Crystal & Space group & Case & Theory & Remark & Result \\
\hline
interstitial Ge in amorphous SiOCN containing 11% H & - & charge +2, Fermi level at mid-gap, mean over cells' lowest sites & DD-PBE0 on r2SCAN geometries & not checked against measurements; the glass is a bond-switching model & solution energy (atomic Ge reference) -0.41 eV \\
amorphous In-Ga-Zn-O (In:Ga:Zn = 1:3:6) & - & O atom (bonded to 1 Ga and 2 Zn at 1.90 to 2.01 Å), defect-free, quenched sample 6 & r2SCAN with semicore states & such values missed their lab check; a learned potential made the glass & ¹⁷O quadrupolar coupling constant C_Q 5.01 MHz \\
MoI4* → MoI3* + I* on Mo(110) already carrying 3.6 × 10¹⁴ C2H5/cm² & - & 1.12 nm² cell & harmonic transition-state theory on rev-vdW-DF2 & this method missed its lab check on clean surfaces' barriers; the barrier may be too high, as the path starts above the reactants' lowest state; the saddle has no imaginary mode on a rigid slab; the layer rearranges into a higher form than its reference, and a lower one may exist; may be too fast, as any rise to the separated fragments isn't counted & log10 of the reactive sticking probability at 300 °C, assuming no blocking by the layer 0.0 \\
HfZrO4 & Pc, monoclinic & Zn dopant on a Hf site (Zn_Hf), polar orthorhombic phase, Hf and Zr in alternate (001) planes, charge -1, spin 1/2, about C1 symmetry, nucleus: Zn with 6 O at 2.09 to 2.26 Å, part of the defect, 2.09 Å from the atom with the most spin & hybrid DFT (HSE06) & this charge is never the stable one; the sign means little, as η is near 1 & ⁶⁷Zn quadrupolar coupling constant CQ -10.0 MHz; EFG asymmetry (Vxx − Vyy)/Vzz 0.93 \\
α-In2Se3-type GaInS3 QL, atomic order S-Ga-S-In-S (bottom first) & - & the polar form is the one with its fourfold metal below, in a form that is polar, but stacked as AbBaC, on its own relaxed lattice & DFT-LDA & not checked against measurements & energy relative to the polar phase 4.99 meV per 5-atom cell \\
vapor-phase conversion of ZrH3F and SiH4 into ZrH4 and SiH3F by exchange of ligands & - & - & PBE0-D3(BJ)//ωB97X-D3(BJ) & not checked against measurements & reaction enthalpy ΔHr (298 K) 130.2 kJ/mol \\
TiB2 & P6/mmm, hexagonal & additional atom of tantalum, having taken the site of one Ti, which it pushed off & DFT (r2SCAN) & - & q_Bader(Ta) 1.55 e; Ta site moment, m(Ta) 0 μ_B; Ω_rel 22.0 Å3; d_min(Ta-B) 2.39 Å; d_min(Ta-Ti) 3.06 Å \\
5-layer stack of InSe in AbbA BccB CaaC AbbA CaaC stacking & - & sites lettered from the bottom, anions in capitals & r2SCAN+rVV10 & not checked against measurements & conduction band minimum at Γ relative to the top vacuum level -4.580 eV; layer-resolved CBM weight (layer 1, numbered bottom to top) 12 %; layer-resolved CBM weight (layer 2, numbered bottom to top) 22 %; layer-resolved CBM weight (layer 3, numbered bottom to top) 27 %; layer-resolved CBM weight (layer 4, numbered bottom to top) 24 %; layer-resolved CBM weight (layer 5, numbered bottom to top) 14 % \\
gaseous InMe2(nBu) & - & name: butyldimethylindium & binary-encounter-Bethe (BEB) theory on G0W0 levels//ωB97X-D3(BJ) & this method missed its lab check & peak electron-impact total ionization cross section (TICS) 23.5 Å² \\
Sc in place of one Si atom 3.3 Å below the Ni/Si-terminated NiSi(010) surface & - & axes b < a < c & rev-vdW-DF2 & - & height h of Sc above the top atoms of the bare surface -3.17 Å; displacement Δr of Sc from its nominal lattice site 0.36 Å; minimum Sc–Ni interatomic distance 2.46 Å; minimum Sc–Si interatomic distance 2.81 Å; Bader net atomic charge Q(Sc) 1.42 e; maximum host-atom displacement 0.51 Å \\
the gas-phase dissociative ionization e⁻ + Fe(CO)4(N2) → Fe(CO)3(N2) + CO⁺ + 2 e⁻ & - & - & PBE0-D3(BJ)//ωB97X-D3(BJ) & the double hybrid and the other functionals disagree & thermochemical onset at 0 K 15.22 eV \\
amorphous In-Ga-Zn oxide (In:Ga:Zn = 1:1:4) & - & Ga atom (neighbours O at 1.84, 1.85 and 1.87 Å; H at 1.64 Å; nearest metal Zn at 2.98 Å; 1.64 Å from the defect) at an O vacancy holding one H (charge +1; as H on metal; the missing O was bonded to 1 In, 1 Ga and 2 Zn; nearest metals Ga at 1.8 Å, Zn at 2.0 Å, In at 2.5 Å, Zn at 2.6 Å and Ga at 3.2 Å) & LAK ΔSCF on r2SCAN geometries & not checked against measurements; a learned potential made the glass; without the cell's charged background, about 0.2 eV higher per unit of positive charge & XPS chemical shift ΔEb of the Ga 2p level relative to its mean in the defect-free film 0.39 eV \\
CH3N(CH3)CH2CH2NCH2(a) → CH3N(CH3)CH2CH2NCH(a) + H(a) on the Al-terminated (10-11) face of Ni2Al3 & - & - & rev-vdW-DF2 & - & C-H bond length in the transition state (breaking bond) 1.68 Å; imaginary frequency of the transition state (magnitude, rigid slab) 766 cm^-1; net atomic Bader charges summed over the adsorbate in the transition state -1.70 e; ZPE correction to Ea,fwd -0.14 eV \\
am-InGaZnO4 with a surface OH concentration of 6.9 per nm² & - & C atom (in C6H16N2Zr; bonded to 3 H and N; one of 2 alike) of the adsorbed product of the step O-H* + O-Zr(NEtMe)3* → (O)2Zr(NEtMe)2* + HNEtMe (earlier: Zr(NEtMe)4 binds at O-H and loses NEtMe as HNEtMe), coverage 0.86 per nm² & PBEsol ΔSCF on r2SCAN+rVV10 geometries & its lab check passed, but had no case like this; one small patch, and a learned potential made the glass; the surface is metastable, as it has a lower form; the product may have lower forms & C 1s binding energy (referenced to the vacuum level of the adsorbate-free surface, calibrated to one measured line) 290.08 eV \\
Ge(111), with one H on each top Ge atom & - & ordered monolayer of the alkyne C20H38 (Ge-H* + R-C≡CH → Ge-CH=CHR*, R = octadecyl) & r2SCAN+rVV10 on rev-vdW-DF2 geometries & this kind of calculation missed its lab check & surface coverage giving the lowest energy per molecule, out of 3.61 and 4.81 4.81 molecules/nm² \\
α-cristobalite SiO2(101) with 4.9 NH2 per nm² & - & etch step (*O)3Si(OH) + H2O(g) + H2O(g) → (*O)2Si(OH)2 + *OH + H2O(g) (H2O breaking the Si-O back bond, with a second H2O as the proton's relay), 1.63 nm² cell & r2SCAN+rVV10 & the surface is metastable, as it has a lower form & zero-point contribution to the activation barrier measured from the adsorbed reactant -0.09 eV; vibrational zero-point correction to the saddle-point energy relative to the infinitely separated reactants 0.12 eV; change in zero-point energy on co-adsorption of the two molecules before they react 0.21 eV; zero-point energy correction to the reaction energy from separated reactants to separated products 0.10 eV \\
exit-channel complex of the protolysis TaH3Br2(g) + H2(g) → TaH4Br(g) + HBr(g) & - & singlet & ωB97X-D3(BJ) & - & H-Br bond distance (bond that forms during the reaction) 1.43 Å; Mayer bond order of the new H–Br bond made by the reaction 0.94 \\
polar orthorhombic Hf0.5Zr0.5O2 (S.G. 29, Pca21), 3.12% O site vacancies, uncompensated & - & clamped to the polar phase's (111) plane at +2% biaxial strain, in its own lowest orientation, one quasi-random Hf16Zr16O62 cell & r2SCAN+rVV10 & - & average Bader charge of Hf 2.72 e; average Bader charge of Zr 2.55 e; average Bader charge of O -1.36 e \\
amorphous ternary oxide containing indium and gallium in a mole ratio of 2 to 1 & - & O atom (bonded to 3 In and 1 Ga; 3.84 Å from the defect) at an O vacancy holding two H (charge +2; as one H on metal and a hydroxyl; the missing O was bonded to 4 In; nearest metals In at 2.1 Å, In at 2.2 Å, In at 2.5 Å, In at 2.6 Å and Ga at 3.6 Å) & DFT (r2SCAN) & not checked against measurements; a learned potential made the glass; without the cell's charged background, about 0.2 eV higher per unit of positive charge; with the core hole its sign may differ & initial-state O 1s core-level binding energy shift relative to the O average in the defect-free film -0.07 eV; O 1s binding energy shift in the initial-state approximation, relative to the same atom without the defect 0.02 eV \\
amorphous ternary oxide containing gallium and zinc in a mole ratio of 1 to 2 & - & O atom (bonded to 1 Ga and 2 Zn; 2.85 Å from the defect) at an O vacancy holding one H (charge -1; as H on metal; the missing O was bonded to 1 Ga and 3 Zn; nearest metals Ga at 1.8 Å, Zn at 2.1 Å, Zn at 2.2 Å, Zn at 2.8 Å and Zn at 3.2 Å) & LAK on r2SCAN geometries & such values missed their lab check; a learned potential made the glass; metals trap two of the electrons, and in HSE06 such forms are almost never as stable as charge +1 & ¹⁷O quadrupolar coupling constant C_Q 5.30 MHz \\
one F atom on free-standing graphene with a single C vacancy whose 3 rim atoms are replaced by N & - & - & rev-vdW-DF2 on r2SCAN+rVV10 geometries & barely checked against measurements & binding energy at the most stable site (relative to the free atom, positive if bound) 2.83 eV; E(adsorbed) − E(sheet) − ½E(F2), deepest site -1.66 eV; ΔE vs a pristine-sheet adatom (deepest site) -0.94 eV \\
hydroxylated rutile SnO2(110) with 4.7 terminal OH and 4.7 bridging OH per nm² & - & reaction O-Ga(NMe2)2* + H2O → O-Ga(NMe2)(OH)* + HNMe2 (co-reactant's ligand exchange; following O-H* + Ga(NMe2)3 → O-Ga(NMe2)2* + HNMe2; the grafted Ga is bonded to one O and one OH of the surface), 1.29 nm² cell & HSE06-D3(BJ)//r2SCAN+rVV10 & r2SCAN+rVV10 missed its lab check on barriers; a barrierless path may exist; sensitive to the slab's thickness; the reference surface relaxed to a lower form; the starting surface has a lower form; the surface rearranged as it relaxed & reverse reaction barrier relative to the adsorbed product state 0.94 eV \\
amorphous In-Zn oxide (In:Zn = 1:1) & - & O atom (bonded to 2 In and 2 Zn at 1.90 to 2.19 Å), defect-free, quenched sample 5 & r2SCAN with semicore states & such values missed their lab check; a learned potential made the glass & ¹⁷O quadrupolar coupling constant C_Q 1.72 MHz \\
Si(C2H5)(CH3)2-OSiH3 cluster (model of a silylated oxide or low-k film) undergoing Si-O bond scission by water in aqueous solution & - & 3 further explicit waters, in pure water, direct path with no adduct & ωB97M-V/SMD//B3LYP-D4 & this method missed its lab check & ΔG‡ component at 25 °C from the electronic energy in vacuum 237.8 kJ/mol; continuum solvation contribution to the Gibbs energy of activation at 25 °C -139.7 kJ/mol; ZPE contribution to ΔG‡ at 25 °C -1.0 kJ/mol; thermal enthalpy part of the Gibbs energy barrier at 25 °C 3.5 kJ/mol; activation entropy term −TΔS‡ at 25 °C 35.6 kJ/mol \\
vapor-phase conversion of TiH2Cl2 and AlH3 into TiH3Cl and AlH2Cl by exchange of ligands & - & - & PW6B95-D3(BJ)//ωB97X-D3(BJ) & not checked against measurements & reaction enthalpy ΔHr (298 K) 46.1 kJ/mol \\
amorphous In-Ga-Zn oxide (In:Ga:Zn = 3:1:1) & - & hydroxyl's H at interstitial H (charge +1) & DFT (r2SCAN) & such values missed their lab check, which had only other elements; a learned potential made the glass; some sites aren't minima in HSE06; some sites include a lasting rearrangement of the glass & absolute ²H quadrupole coupling constant C_Q, averaged over 32 sites 0.243 MHz; ²H C_Q magnitude (min. of 32 sites) 0.141 MHz; maximum magnitude of the ²H quadrupolar coupling constant C_Q over 32 sites 0.302 MHz; site-to-site variation in the absolute ²H quadrupole coupling constant C_Q (1σ, 32 sites) 0.040 MHz; ²H quadrupole coupling e²qQ/h (C_Q), average magnitude over the 5 sites with the H-bearing O bonded to 2 In and 1 Zn 0.262 MHz; size of the quadrupole coupling C_Q of ²H, mean over the 13 sites where its O is bonded to 3 In 0.239 MHz \\
monoclinic Ga2O3 & - & Pt dopant on a Ga site (Pt_Ga), charge 0, spin 1/2, on the Ga site with 6 O at a mean 2.00 Å, about C1 symmetry, nucleus: Ga with 6 O at 1.89 to 2.11 Å, 3.1 Å from the atom with the most spin & hybrid DFT (HSE06) & the isotropic part lacks core polarization & gallium-69 contact hyperfine constant -22.8 MHz; Ga-69 dipolar hyperfine constant A_dip (A∥ = A_iso + 2A_dip) 0.61 MHz \\
RuTi & Pm-3m & cleavage on the (100) plane, cut between atomic planes 1.53 Å apart, with Ti outermost on one side and Ru on the other & DFT (r2SCAN) & - & surface broken bond density Db 63.8 per nm²; P-wave modulus perpendicular to the plane 455 GPa \\
perovskite BaTiO3 with 1 Zn for Ba in 8 formula units & - & stress-free, space group P4mm, pseudocubic axes a ≤ b ≤ c & r2SCAN+rVV10 & this method missed its lab check; the cell is polar, so this may be a frozen ferroelectric's response & soft-mode frequency along the a axis 80 cm^-1; soft TO mode frequency for E ∥ b 80 cm^-1; frequency of the c-polarised soft phonon 170 cm^-1; a-axis soft-mode contribution normalized to the a-axis ionic dielectric constant 0.52; soft-mode dielectric strength normalised to the sum over all polar phonons (E ∥ b) 0.52; c-axis soft-mode contribution normalized to the c-axis ionic dielectric constant 0.38 \\
the reaction RuOF4* → RuOF3* + F* on Ru(0001) precovered with 4.9 C2H5 per nm² & - & 1.02 nm² cell & r2SCAN+rVV10//rev-vdW-DF2 & the same calculation in rev-vdW-DF2 missed its lab check on clean surfaces' barriers; the layer has a lower arrangement that the search missed; the layer rearranges into a higher form than its reference, and a lower one may exist; the search may have missed a lower arrangement of the layer; the barrier may be far too high, as the top wasn't joined to the reactant; no saddle, as the path falls straight to the products & Ea along the proposed path (from the adsorbed reactant) 0.58 eV \\
Rh & Fm-3m, cubic & H-O interstitial pair, 108-site supercell, 3.26 Å apart, sharing 1 host neighbour, H beside 6 Rh, O beside 4 Rh & RPBE on rescaled r2SCAN geometries & not checked against measurements & pair binding energy (positive when binding is favorable) -0.026 eV \\
Si-I & - & complex of substitutional Pt and substitutional N (Pt_Si–N_Si), net spin 0 μB at charge +1 and 1 μB at charge 0 & HISS + one-dimensional multiphonon theory with HSE06 coupling & one charge is never the lowest (negative U); other routes probably dominate; such values missed their lab check badly, and real capture can be far faster & hole-capture cross section of the 0 charge state at 300 K, direct multiphonon process 4.3e-20 cm² \\